First-principles data

Be2Ti3FeC (space group Fd-3m, cubic); GGA-PBE; net magnetization: 0.0 μ_B/atom
VSnAs2Cl2 (space group P2/m), at 1.5 GPa; DFT-LDA; net magnetization: 0.1 μ_B/atom
Sr2GeMnO6 (space group P-3m1, trigonal), at 1.5 GPa; PBEsol0 (remark: not the ground state); net magnetization: 0.3 μ_B/atom
Ag2CrFeO4 (space group C2, monoclinic); r2SCAN meta-GGA; net magnetization: 0.1 μ_B/atom